Simulation summary

r2SCAN+rVV10 run on ordered PbSe0.5Te0.5 (space group P21/m) finished: avg. NN distance at the Pb site (3 neighbors) = 3.106 Å